We ran DFT (PBEsol) on a substitutional indium atom (In_Co) in Co (cobalt) [No. 225] (1 in 27) and found that its electronic DOS in a window of about ±0.4 eV centered on the Fermi energy is 1.070 states/eV per atom, its spin polarization ratio near the Fermi energy is -60.80 %, its total spin moment ms of the cell is 41.22 μ_B and its maximum site-projected spin moment is 1.711 μ_B.
We ran DFT (r2SCAN) on La3Cu4Al4 [No. 217] and found that its electronic DOS in a window of about ±0.4 eV centered on the Fermi energy is 0.413 states/eV per atom.